When a sheet of TaSnS4 is calculated with GGA-PBE, the work function is 5.44 eV.
When the (111) surface plane of Cu [Fm$\bar{3}$m] (8.4 Å film) is calculated with r²SCAN, the work function is 4.77 eV. In the lab, it shows a work function of 4.94 eV (single crystal, (111) face, clean surface).
We ran rev-vdW-DF2 on an isolated sheet of Co1 Fe1 Te2 [#115] (layer count 1) (remark: doubtful) and found that its work function is 4.15 eV.
We ran r²SCAN on the (100) surface plane of TiNiGe$_{2}$ [Pmn2$_{1}$] (3.9 Å film) and found that its work function is 4.56 eV.
We ran GGA-PBE on a substitutional arsenic impurity at the sulfur site (As$_{S}$) in a sheet of WS$_{2}$ (4.17% As) and found that its work function is 5.70 eV.
When the (100) surface plane of SrCu$_{2}$Sb$_{2}$ [P4/nmm] (9.0 Å film) is calculated with GGA-PBEsol, the work function is 4.06 eV.
We ran GGA-PBEsol on the (11$\bar{2}$0) surface plane of AgAuCuSn [P3m1] (4.2 Å film) and found that its work function is 4.44 eV.
When the (110) surface plane of TiTaSi$_{4}$ [F222] (4.1 Å film) is calculated with GGA-PBEsol, the work function is 4.19 eV.
When the (110) surface plane of IrCo$_{2}$Ag [Pmmm] (6.4 Å film) is calculated with GGA-PBEsol, the work function is 5.09 eV.
When the (11$\bar{2}$0) surface plane of Ga$_{2}$PSb [R3m] (6.1 Å film) is calculated with LDA, the work function is 5.08 eV.
When the (111) surface plane of L12 AuCu$_{3}$ (8.6 Å film) is calculated with GGA-PBEsol, the work function is 5.01 eV.
We ran GGA-PBE on the (101) surface plane of Cu$_{2}$TlSe$_{2}$ [I4/mmm] (7.3 Å film) and found that its work function is 5.24 eV.
When the (110) surface plane of Hf$_{6}$Al$_{2}$CN [C2/m] (6.3 Å film) is calculated with GGA-PBEsol, the work function is 3.48 eV.
We ran r²SCAN on the (10-10) surface of TaCr2 [P63/mmc] (12.6 Å film) (remark: doubtful) and found that its work function is 4.32 eV.
We ran r²SCAN on the (100) surface plane of WTiO$_{4}$ [I$\bar{4}$m2] (3.9 Å film) and found that its work function is 3.88 eV.
When the (100) surface of TaWO4 [Cmmm] (14.0 Å film) is calculated with GGA-PBE, the work function is 4.25 eV.